Calculated properties

binary-encounter-Bethe (BEB) theory on Hartree-Fock orbitals with an ωB97M-V threshold predicts that gaseous CoMe(CO)4 (name: tetracarbonyl(methyl)cobalt) (remark: not checked against measurements; its ionization threshold is unsure; Hartree-Fock's electronic state may differ from DFT's) has an electron-impact ionization rate coefficient (Maxwellian electrons, kT = 2 eV) of 3.7e-16 m³/s, an electron-impact ionization rate coefficient (Maxwellian electrons, kT = 3 eV) of 2.4e-15 m³/s, an electron-impact ionization rate coefficient (Maxwellian electrons, kT = 5 eV) of 1.4e-14 m³/s and an electron-impact ionization rate coefficient (Maxwellian electrons, kT = 10 eV) of 8.1e-14 m³/s.

binary-encounter-Bethe (BEB) theory on Hartree-Fock orbitals with an ωB97M-V threshold predicts that gaseous PbMe2 (name: dimethyllead) (remark: not checked against measurements; too low, as an outer core shell is left out) has an electron-impact ionization rate coefficient (Maxwellian electrons, kT = 2 eV) of 8.2e-16 m³/s, an electron-impact ionization rate coefficient (Maxwellian electrons, kT = 3 eV) of 4.6e-15 m³/s, an electron-impact ionization rate coefficient (Maxwellian electrons, kT = 5 eV) of 2.3e-14 m³/s and an electron-impact ionization rate coefficient (Maxwellian electrons, kT = 10 eV) of 9.4e-14 m³/s.

binary-encounter-Bethe (BEB) theory on Hartree-Fock orbitals with an ωB97M-V threshold gives gaseous SF4Cl (name: chlorotetrafluorosulfur) (remark: not checked against measurements) an electron-impact ionization rate coefficient (Maxwellian electrons, kT = 2 eV) of 5.5e-17 m³/s, an electron-impact ionization rate coefficient (Maxwellian electrons, kT = 3 eV) of 6.2e-16 m³/s, an electron-impact ionization rate coefficient (Maxwellian electrons, kT = 5 eV) of 5.6e-15 m³/s and an electron-impact ionization rate coefficient (Maxwellian electrons, kT = 10 eV) of 3.9e-14 m³/s.

binary-encounter-Bethe (BEB) theory on Hartree-Fock orbitals with an ωB97M-V threshold gives gaseous CO(OH)2 (name: carbonic acid) (remark: not checked against measurements) an electron-impact ionization rate coefficient (Maxwellian electrons, kT = 2 eV) of 3.9e-17 m³/s, an electron-impact ionization rate coefficient (Maxwellian electrons, kT = 3 eV) of 4.5e-16 m³/s, an electron-impact ionization rate coefficient (Maxwellian electrons, kT = 5 eV) of 4e-15 m³/s and an electron-impact ionization rate coefficient (Maxwellian electrons, kT = 10 eV) of 2.8e-14 m³/s.

binary-encounter-Bethe (BEB) theory on Hartree-Fock orbitals with an ωB97M-V threshold predicts that gaseous Ni(CO)2 (name: dicarbonylnickel) (remark: not checked against measurements; its ionization threshold is unsure; Hartree-Fock's electronic state may differ from DFT's) has an electron-impact ionization rate coefficient (Maxwellian electrons, kT = 2 eV) of 2.4e-16 m³/s, an electron-impact ionization rate coefficient (Maxwellian electrons, kT = 3 eV) of 1.5e-15 m³/s, an electron-impact ionization rate coefficient (Maxwellian electrons, kT = 5 eV) of 8.7e-15 m³/s and an electron-impact ionization rate coefficient (Maxwellian electrons, kT = 10 eV) of 4.7e-14 m³/s.

binary-encounter-Bethe (BEB) theory on Hartree-Fock orbitals with an ωB97M-V threshold predicts that gaseous Nb(NtBu)H3 (name: (tert-butylimido)trihydridoniobium) (remark: not checked against measurements; Hartree-Fock's electronic state may differ from DFT's) has an electron-impact ionization rate coefficient (Maxwellian electrons, kT = 2 eV) of 4.2e-16 m³/s, an electron-impact ionization rate coefficient (Maxwellian electrons, kT = 3 eV) of 3.6e-15 m³/s, an electron-impact ionization rate coefficient (Maxwellian electrons, kT = 5 eV) of 2.4e-14 m³/s and an electron-impact ionization rate coefficient (Maxwellian electrons, kT = 10 eV) of 1.3e-13 m³/s.

binary-encounter-Bethe (BEB) theory on Hartree-Fock orbitals with an ωB97M-V threshold predicts that gaseous Ti(CF3)(OMe)3 (name: trimethoxo(trifluoromethyl)titanium) (remark: not checked against measurements; Hartree-Fock's electronic state may differ from DFT's) has an electron-impact ionization rate coefficient (Maxwellian electrons, kT = 2 eV) of 1.6e-16 m³/s, an electron-impact ionization rate coefficient (Maxwellian electrons, kT = 3 eV) of 1.7e-15 m³/s, an electron-impact ionization rate coefficient (Maxwellian electrons, kT = 5 eV) of 1.5e-14 m³/s and an electron-impact ionization rate coefficient (Maxwellian electrons, kT = 10 eV) of 9.7e-14 m³/s.

binary-encounter-Bethe (BEB) theory on Hartree-Fock orbitals with an ωB97M-V threshold gives gaseous CdI2 (name: cadmium diiodide) (remark: not checked against measurements) an electron-impact ionization rate coefficient (Maxwellian electrons, kT = 2 eV) of 8e-16 m³/s, an electron-impact ionization rate coefficient (Maxwellian electrons, kT = 3 eV) of 5.7e-15 m³/s, an electron-impact ionization rate coefficient (Maxwellian electrons, kT = 5 eV) of 3.1e-14 m³/s and an electron-impact ionization rate coefficient (Maxwellian electrons, kT = 10 eV) of 1.3e-13 m³/s.

binary-encounter-Bethe (BEB) theory on Hartree-Fock orbitals with an ωB97M-V threshold predicts that gaseous CFBr2 (name: dibromofluoromethyl radical) (remark: not checked against measurements) has an electron-impact ionization rate coefficient (Maxwellian electrons, kT = 2 eV) of 2.6e-16 m³/s, an electron-impact ionization rate coefficient (Maxwellian electrons, kT = 3 eV) of 2.1e-15 m³/s, an electron-impact ionization rate coefficient (Maxwellian electrons, kT = 5 eV) of 1.4e-14 m³/s and an electron-impact ionization rate coefficient (Maxwellian electrons, kT = 10 eV) of 6.9e-14 m³/s.

binary-encounter-Bethe (BEB) theory on Hartree-Fock orbitals with an ωB97M-V threshold predicts that gaseous Nb(OEt)4 (name: tetraethoxoniobium) (remark: not checked against measurements; Hartree-Fock's electronic state may differ from DFT's) has an electron-impact ionization rate coefficient (Maxwellian electrons, kT = 2 eV) of 8.4e-16 m³/s, an electron-impact ionization rate coefficient (Maxwellian electrons, kT = 3 eV) of 5.3e-15 m³/s, an electron-impact ionization rate coefficient (Maxwellian electrons, kT = 5 eV) of 3.3e-14 m³/s and an electron-impact ionization rate coefficient (Maxwellian electrons, kT = 10 eV) of 1.9e-13 m³/s.

binary-encounter-Bethe (BEB) theory on Hartree-Fock orbitals with an ωB97M-V threshold predicts that gaseous ZrCl4(OMe2) (name: tetrachloro(dimethyl ether)zirconium) (remark: not checked against measurements; Hartree-Fock's electronic state may differ from DFT's) has an electron-impact ionization rate coefficient (Maxwellian electrons, kT = 2 eV) of 3.1e-16 m³/s, an electron-impact ionization rate coefficient (Maxwellian electrons, kT = 3 eV) of 3.3e-15 m³/s, an electron-impact ionization rate coefficient (Maxwellian electrons, kT = 5 eV) of 2.5e-14 m³/s and an electron-impact ionization rate coefficient (Maxwellian electrons, kT = 10 eV) of 1.4e-13 m³/s.

binary-encounter-Bethe (BEB) theory on Hartree-Fock orbitals with an ωB97M-V threshold predicts that gaseous SnF3I (name: trifluoroiodotin) (remark: not checked against measurements) has an electron-impact ionization rate coefficient (Maxwellian electrons, kT = 2 eV) of 1.8e-16 m³/s, an electron-impact ionization rate coefficient (Maxwellian electrons, kT = 3 eV) of 1.6e-15 m³/s, an electron-impact ionization rate coefficient (Maxwellian electrons, kT = 5 eV) of 1.1e-14 m³/s and an electron-impact ionization rate coefficient (Maxwellian electrons, kT = 10 eV) of 6.2e-14 m³/s.

binary-encounter-Bethe (BEB) theory on Hartree-Fock orbitals with an ωB97M-V threshold gives gaseous CClI3 (name: chlorotriiodomethane) (remark: not checked against measurements) an electron-impact ionization rate coefficient (Maxwellian electrons, kT = 2 eV) of 9e-16 m³/s, an electron-impact ionization rate coefficient (Maxwellian electrons, kT = 3 eV) of 6.6e-15 m³/s, an electron-impact ionization rate coefficient (Maxwellian electrons, kT = 5 eV) of 3.8e-14 m³/s and an electron-impact ionization rate coefficient (Maxwellian electrons, kT = 10 eV) of 1.7e-13 m³/s.

binary-encounter-Bethe (BEB) theory on Hartree-Fock orbitals with an ωB97M-V threshold gives gaseous Ir(thd)(CO)2 (name: dicarbonyl(2,2,6,6-tetramethyl-3,5-heptanedionato)iridium) (remark: not checked against measurements; Hartree-Fock's electronic state may differ from DFT's) an electron-impact ionization rate coefficient (Maxwellian electrons, kT = 2 eV) of 8.1e-16 m³/s, an electron-impact ionization rate coefficient (Maxwellian electrons, kT = 3 eV) of 6.2e-15 m³/s, an electron-impact ionization rate coefficient (Maxwellian electrons, kT = 5 eV) of 4.2e-14 m³/s and an electron-impact ionization rate coefficient (Maxwellian electrons, kT = 10 eV) of 2.3e-13 m³/s.

binary-encounter-Bethe (BEB) theory on Hartree-Fock orbitals with an ωB97M-V threshold predicts that gaseous ZrCl3(Me-amd) (name: trichloro(N,N'-dimethylacetamidinato)zirconium) (remark: not checked against measurements; Hartree-Fock's electronic state may differ from DFT's) has an electron-impact ionization rate coefficient (Maxwellian electrons, kT = 2 eV) of 5e-16 m³/s, an electron-impact ionization rate coefficient (Maxwellian electrons, kT = 3 eV) of 4.4e-15 m³/s, an electron-impact ionization rate coefficient (Maxwellian electrons, kT = 5 eV) of 3.1e-14 m³/s and an electron-impact ionization rate coefficient (Maxwellian electrons, kT = 10 eV) of 1.7e-13 m³/s.

binary-encounter-Bethe (BEB) theory on Hartree-Fock orbitals with an ωB97M-V threshold gives gaseous SiCl(NMe2)3 (name: chlorotris(dimethylamino)silane) (remark: not checked against measurements) an electron-impact ionization rate coefficient (Maxwellian electrons, kT = 2 eV) of 8.7e-16 m³/s, an electron-impact ionization rate coefficient (Maxwellian electrons, kT = 3 eV) of 6e-15 m³/s, an electron-impact ionization rate coefficient (Maxwellian electrons, kT = 5 eV) of 3.7e-14 m³/s and an electron-impact ionization rate coefficient (Maxwellian electrons, kT = 10 eV) of 1.9e-13 m³/s.

binary-encounter-Bethe (BEB) theory on Hartree-Fock orbitals with an ωB97M-V threshold predicts that gaseous Fe(CO)3(OH2) (name: aquatricarbonyliron) (remark: not checked against measurements; Hartree-Fock's electronic state may differ from DFT's) has an electron-impact ionization rate coefficient (Maxwellian electrons, kT = 2 eV) of 7e-16 m³/s, an electron-impact ionization rate coefficient (Maxwellian electrons, kT = 3 eV) of 3.4e-15 m³/s, an electron-impact ionization rate coefficient (Maxwellian electrons, kT = 5 eV) of 1.6e-14 m³/s and an electron-impact ionization rate coefficient (Maxwellian electrons, kT = 10 eV) of 7.7e-14 m³/s.

binary-encounter-Bethe (BEB) theory on Hartree-Fock orbitals with an ωB97M-V threshold predicts that gaseous nBuNH2 (name: butylamine) (remark: not checked against measurements) has an electron-impact ionization rate coefficient (Maxwellian electrons, kT = 2 eV) of 2.4e-16 m³/s, an electron-impact ionization rate coefficient (Maxwellian electrons, kT = 3 eV) of 2e-15 m³/s, an electron-impact ionization rate coefficient (Maxwellian electrons, kT = 5 eV) of 1.5e-14 m³/s and an electron-impact ionization rate coefficient (Maxwellian electrons, kT = 10 eV) of 8.3e-14 m³/s.

binary-encounter-Bethe (BEB) theory on Hartree-Fock orbitals with an ωB97M-V threshold predicts that gaseous InMe (name: methylindium) (remark: not checked against measurements) has an electron-impact ionization rate coefficient (Maxwellian electrons, kT = 2 eV) of 8.1e-16 m³/s, an electron-impact ionization rate coefficient (Maxwellian electrons, kT = 3 eV) of 4.1e-15 m³/s, an electron-impact ionization rate coefficient (Maxwellian electrons, kT = 5 eV) of 1.8e-14 m³/s and an electron-impact ionization rate coefficient (Maxwellian electrons, kT = 10 eV) of 7e-14 m³/s.

binary-encounter-Bethe (BEB) theory on Hartree-Fock orbitals with an ωB97M-V threshold gives gaseous NbOCl (name: chlorooxoniobium) (remark: not checked against measurements; Hartree-Fock's electronic state may differ from DFT's) an electron-impact ionization rate coefficient (Maxwellian electrons, kT = 2 eV) of 3.6e-16 m³/s, an electron-impact ionization rate coefficient (Maxwellian electrons, kT = 3 eV) of 2.5e-15 m³/s, an electron-impact ionization rate coefficient (Maxwellian electrons, kT = 5 eV) of 1.4e-14 m³/s and an electron-impact ionization rate coefficient (Maxwellian electrons, kT = 10 eV) of 6.9e-14 m³/s.

binary-encounter-Bethe (BEB) theory on Hartree-Fock orbitals with an ωB97M-V threshold gives gaseous SiOFBr (name: bromofluorooxosilicon) (remark: not checked against measurements) an electron-impact ionization rate coefficient (Maxwellian electrons, kT = 2 eV) of 8.8e-17 m³/s, an electron-impact ionization rate coefficient (Maxwellian electrons, kT = 3 eV) of 9.7e-16 m³/s, an electron-impact ionization rate coefficient (Maxwellian electrons, kT = 5 eV) of 7.8e-15 m³/s and an electron-impact ionization rate coefficient (Maxwellian electrons, kT = 10 eV) of 4.7e-14 m³/s.

binary-encounter-Bethe (BEB) theory on Hartree-Fock orbitals with an ωB97M-V threshold predicts that gaseous Ta(SiH3)F4 (name: tetrafluoro(silyl)tantalum) (remark: not checked against measurements; Hartree-Fock's electronic state may differ from DFT's) has an electron-impact ionization rate coefficient (Maxwellian electrons, kT = 2 eV) of 1.1e-16 m³/s, an electron-impact ionization rate coefficient (Maxwellian electrons, kT = 3 eV) of 1.1e-15 m³/s, an electron-impact ionization rate coefficient (Maxwellian electrons, kT = 5 eV) of 9e-15 m³/s and an electron-impact ionization rate coefficient (Maxwellian electrons, kT = 10 eV) of 5.7e-14 m³/s.

binary-encounter-Bethe (BEB) theory on Hartree-Fock orbitals with an ωB97M-V threshold gives gaseous SnCl3(NMe2) (name: trichloro(dimethylamido)tin) (remark: not checked against measurements) an electron-impact ionization rate coefficient (Maxwellian electrons, kT = 2 eV) of 3.5e-16 m³/s, an electron-impact ionization rate coefficient (Maxwellian electrons, kT = 3 eV) of 3.1e-15 m³/s, an electron-impact ionization rate coefficient (Maxwellian electrons, kT = 5 eV) of 2.3e-14 m³/s and an electron-impact ionization rate coefficient (Maxwellian electrons, kT = 10 eV) of 1.3e-13 m³/s.

binary-encounter-Bethe (BEB) theory on Hartree-Fock orbitals with an ωB97M-V threshold predicts that gaseous Ti(tBu)Cl3 (name: (tert-butyl)trichlorotitanium) (remark: not checked against measurements; Hartree-Fock's electronic state may differ from DFT's) has an electron-impact ionization rate coefficient (Maxwellian electrons, kT = 2 eV) of 3.2e-16 m³/s, an electron-impact ionization rate coefficient (Maxwellian electrons, kT = 3 eV) of 3.2e-15 m³/s, an electron-impact ionization rate coefficient (Maxwellian electrons, kT = 5 eV) of 2.4e-14 m³/s and an electron-impact ionization rate coefficient (Maxwellian electrons, kT = 10 eV) of 1.4e-13 m³/s.

binary-encounter-Bethe (BEB) theory on Hartree-Fock orbitals with an ωB97M-V threshold gives gaseous InF3 (name: indium trifluoride) (remark: not checked against measurements) an electron-impact ionization rate coefficient (Maxwellian electrons, kT = 2 eV) of 1.5e-17 m³/s, an electron-impact ionization rate coefficient (Maxwellian electrons, kT = 3 eV) of 2.5e-16 m³/s, an electron-impact ionization rate coefficient (Maxwellian electrons, kT = 5 eV) of 3e-15 m³/s and an electron-impact ionization rate coefficient (Maxwellian electrons, kT = 10 eV) of 2.5e-14 m³/s.

binary-encounter-Bethe (BEB) theory on Hartree-Fock orbitals with an ωB97M-V threshold gives gaseous AlH2(NMe3) (name: dihydrido(trimethylamine)aluminium) (remark: not checked against measurements) an electron-impact ionization rate coefficient (Maxwellian electrons, kT = 2 eV) of 2e-15 m³/s, an electron-impact ionization rate coefficient (Maxwellian electrons, kT = 3 eV) of 8e-15 m³/s, an electron-impact ionization rate coefficient (Maxwellian electrons, kT = 5 eV) of 3.2e-14 m³/s and an electron-impact ionization rate coefficient (Maxwellian electrons, kT = 10 eV) of 1.2e-13 m³/s.

binary-encounter-Bethe (BEB) theory on Hartree-Fock orbitals with an ωB97M-V threshold gives gaseous GaMe(OtBu) (name: (tert-butoxo)(methyl)gallium) (remark: not checked against measurements) an electron-impact ionization rate coefficient (Maxwellian electrons, kT = 2 eV) of 5.5e-16 m³/s, an electron-impact ionization rate coefficient (Maxwellian electrons, kT = 3 eV) of 3.6e-15 m³/s, an electron-impact ionization rate coefficient (Maxwellian electrons, kT = 5 eV) of 2.2e-14 m³/s and an electron-impact ionization rate coefficient (Maxwellian electrons, kT = 10 eV) of 1.2e-13 m³/s.

binary-encounter-Bethe (BEB) theory on Hartree-Fock orbitals with an ωB97M-V threshold gives gaseous RhF (name: rhodium monofluoride) (remark: not checked against measurements; Hartree-Fock's electronic state may differ from DFT's) an electron-impact ionization rate coefficient (Maxwellian electrons, kT = 2 eV) of 1.6e-16 m³/s, an electron-impact ionization rate coefficient (Maxwellian electrons, kT = 3 eV) of 1.3e-15 m³/s, an electron-impact ionization rate coefficient (Maxwellian electrons, kT = 5 eV) of 8.5e-15 m³/s and an electron-impact ionization rate coefficient (Maxwellian electrons, kT = 10 eV) of 4.4e-14 m³/s.

binary-encounter-Bethe (BEB) theory on Hartree-Fock orbitals with an ωB97M-V threshold predicts that gaseous Sn(allyl)Me3 (name: (allyl)trimethyltin) (remark: not checked against measurements) has an electron-impact ionization rate coefficient (Maxwellian electrons, kT = 2 eV) of 6.4e-16 m³/s, an electron-impact ionization rate coefficient (Maxwellian electrons, kT = 3 eV) of 4.6e-15 m³/s, an electron-impact ionization rate coefficient (Maxwellian electrons, kT = 5 eV) of 2.8e-14 m³/s and an electron-impact ionization rate coefficient (Maxwellian electrons, kT = 10 eV) of 1.4e-13 m³/s.

binary-encounter-Bethe (BEB) theory on Hartree-Fock orbitals with an ωB97M-V threshold gives gaseous TiCl2Br (name: bromodichlorotitanium) (remark: not checked against measurements; its ionization threshold is unsure; Hartree-Fock's electronic state may differ from DFT's) an electron-impact ionization rate coefficient (Maxwellian electrons, kT = 2 eV) of 3.7e-16 m³/s, an electron-impact ionization rate coefficient (Maxwellian electrons, kT = 3 eV) of 3e-15 m³/s, an electron-impact ionization rate coefficient (Maxwellian electrons, kT = 5 eV) of 1.9e-14 m³/s and an electron-impact ionization rate coefficient (Maxwellian electrons, kT = 10 eV) of 9.8e-14 m³/s.

binary-encounter-Bethe (BEB) theory on Hartree-Fock orbitals with an ωB97M-V threshold predicts that gaseous ZnCl(OtBu) (name: (tert-butoxo)chlorozinc) (remark: not checked against measurements) has an electron-impact ionization rate coefficient (Maxwellian electrons, kT = 2 eV) of 2.5e-16 m³/s, an electron-impact ionization rate coefficient (Maxwellian electrons, kT = 3 eV) of 2.4e-15 m³/s, an electron-impact ionization rate coefficient (Maxwellian electrons, kT = 5 eV) of 1.8e-14 m³/s and an electron-impact ionization rate coefficient (Maxwellian electrons, kT = 10 eV) of 1.1e-13 m³/s.

binary-encounter-Bethe (BEB) theory on Hartree-Fock orbitals with an ωB97M-V threshold predicts that gaseous SbH2(tBu) (name: (tert-butyl)dihydridoantimony) (remark: not checked against measurements) has an electron-impact ionization rate coefficient (Maxwellian electrons, kT = 2 eV) of 5.9e-16 m³/s, an electron-impact ionization rate coefficient (Maxwellian electrons, kT = 3 eV) of 4.1e-15 m³/s, an electron-impact ionization rate coefficient (Maxwellian electrons, kT = 5 eV) of 2.4e-14 m³/s and an electron-impact ionization rate coefficient (Maxwellian electrons, kT = 10 eV) of 1.2e-13 m³/s.